When CN<sub>3</sub>S<sub>4</sub>Sc<sub>8</sub> (R-3m, no. 166) is calculated with r2SCAN, the shortest Sc–C bond length is 2.29 Å, the shortest Sc–N bond length is 2.29 Å and the shortest Sc–S bond length is 2.60 Å.
When Co<sub>2</sub>MnZn (P4/mmm, no. 123) is calculated with r2SCAN, the shortest Mn–Co bond length is 2.45 Å and the shortest Co–Zn bond length is 2.49 Å.
We ran r²SCAN+rVV10 on Br<sub>8</sub>CuK<sub>3</sub>Na<sub>3</sub> (C2/m, no. 12) and found that its shortest Cu–Br bond length is 2.44 Å, its shortest Na–Br bond length is 2.93 Å and its shortest K–Br bond length is 3.18 Å.
We ran r2SCAN on AuGaSr<sub>2</sub> (Amm2, no. 38) and found that its shortest Au–Ga bond length is 2.65 Å, its shortest Sr–Ga bond length is 3.23 Å and its shortest Sr–Au bond length is 3.24 Å.
When NSr<sub>4</sub>Tl<sub>2</sub> (I4<sub>1</sub>/amd, no. 141) is calculated with r2SCAN, the shortest Sr–N bond length is 2.52 Å and the NN Tl–Tl separation is 3.42 Å.
When C6H10BF4N3O2 (P21) is calculated with r²SCAN+rVV10, the shortest H–N bond length is 1.02 Å, the shortest C–H bond length is 1.07 Å, the shortest C–O bond length is 1.26 Å, the NN C–C separation is 1.36 Å and the shortest B–F bond length is 1.39 Å.
When Rh<sub>3</sub>Sb<sub>4</sub>Sr<sub>2</sub>Zn (P-4m2, no. 115) is calculated with r2SCAN, the shortest Rh–Sb bond length is 2.62 Å, the shortest Zn–Sb bond length is 2.72 Å and the shortest Sr–Sb bond length is 3.47 Å.
When Bi2CuRuO6 (P21/c) is calculated with r2SCAN, the shortest Ru–O bond length is 1.94 Å, the shortest Cu–O bond length is 1.95 Å and the shortest Bi–O bond length is 2.27 Å.
We ran r2SCAN on CuGePZr (P4/nmm, no. 129) and found that its shortest Cu–P bond length is 2.41 Å, its NN Ge–Ge separation is 2.57 Å and its shortest Zr–P bond length is 2.74 Å.
We ran r²SCAN+rVV10 on RbAuBr2 (R-3m) and found that its shortest Au–Br bond length is 2.39 Å and its shortest Rb–Br bond length is 3.41 Å.
We ran r2SCAN on MgZn2-type Au<sub>2</sub>K and found that its NN Au–Au separation is 2.82 Å and its shortest K–Au bond length is 3.32 Å.
When AsCdO<sub>4</sub>Rb (P2<sub>1</sub>/m, no. 11) is calculated with r2SCAN, the shortest As–O bond length is 1.68 Å, the shortest Cd–O bond length is 2.30 Å and the shortest Rb–O bond length is 2.74 Å.
We ran r2SCAN on Fe<sub>4</sub>NbNi (F-43m, no. 216) and found that its NN Fe–Fe separation is 2.37 Å, its shortest Fe–Ni bond length is 2.78 Å and its shortest Nb–Fe bond length is 2.78 Å.
When FrPbI2Br (P4/mmm) is calculated with r²SCAN+rVV10, the shortest Pb–Br bond length is 2.94 Å, the shortest Pb–I bond length is 3.15 Å and the shortest Fr–I bond length is 4.30 Å.
We ran r2SCAN on Sb<sub>3</sub>Ti<sub>2</sub>Zr<sub>3</sub> (P6<sub>3</sub>/mcm, no. 193) and found that its NN Ti–Ti separation is 2.79 Å and its shortest Zr–Sb bond length is 2.87 Å.
We ran r2SCAN on Al<sub>5</sub>BaPdPt (Imm2, no. 44) and found that its shortest Pd–Al bond length is 2.37 Å, its shortest Pt–Al bond length is 2.39 Å and its shortest Ba–Pd bond length is 3.49 Å.
We ran r²SCAN+rVV10 on C<sub>14</sub>H<sub>8</sub>ClCrHgNO<sub>3</sub> (P2<sub>1</sub>, no. 4) and found that its shortest H–C bond length is 1.08 Å, its shortest C–O bond length is 1.16 Å, its shortest N–C bond length is 1.33 Å, its NN C–C separation is 1.39 Å, its shortest Cr–C bond length is 1.81 Å and its shortest Hg–C bond length is 2.07 Å.
When B2 RhY is calculated with r2SCAN, the shortest Y–Rh bond length is 2.96 Å.
When AuCeIn (P-62m, no. 189) is calculated with r2SCAN, the shortest Au–In bond length is 2.87 Å and the shortest Ce–Au bond length is 3.17 Å.
When Au<sub>2</sub>InSc (P4/mmm, no. 123) is calculated with r2SCAN, the shortest Sc–Au bond length is 2.87 Å and the shortest Au–In bond length is 3.03 Å.
When As2Po (P-3m1) is calculated with r²SCAN+rVV10, the NN As–As separation is 2.60 Å and the shortest As–Po bond length is 2.87 Å.
When Sb<sub>2</sub>S<sub>3</sub> (antimony sulfide) (R-3m, no. 166) is calculated with r²SCAN+rVV10, the shortest Sb–S bond length is 2.66 Å.
We ran r2SCAN on Ag<sub>7</sub>Ba<sub>3</sub>Pd<sub>2</sub> (R-3m, no. 166) and found that its shortest Pd–Ag bond length is 2.79 Å, its NN Ag–Ag separation is 2.90 Å, its shortest Ba–Pd bond length is 3.36 Å and its shortest Ba–Ag bond length is 3.41 Å.
When CeS<sub>6</sub>Yb<sub>3</sub> (P2<sub>1</sub>/m, no. 11) is calculated with r²SCAN+rVV10, the shortest Yb–S bond length is 2.64 Å and the shortest Ce–S bond length is 2.84 Å.